DFT results

Formula	Case	Method	Remark	Quadrupole coupling C_Q of ⁶⁷Zn [MHz]
amorphous mixed oxide of indium, gallium and zinc in the atomic proportions 3:1:2	Zn atom (bonded to 5 O; 3.16 Å from the defect) at an O vacancy holding one H (charge -1; as H on metal; the missing O was bonded to 3 In; nearest metals In at 1.9 Å, In at 2.2 Å, In at 2.2 Å, Zn at 3.5 Å and Zn at 3.5 Å)	LAK on r2SCAN geometries	such values missed their lab check; a learned potential made the glass; it may ionize in a larger cell; metals trap two of the electrons, and in HSE06 such forms are almost never as stable as charge +1; includes a lasting rearrangement of the glass; the sign means little, as η is near 1	-7.1